First-principles data

GeHF3 in P63, at 8 GPa
functional: TASK
remark: doubtful
electron band mass: 2.80 m0

C2H8N2 in P21/c, at 3 GPa
functional: TASK
electron band mass: 0.60 m0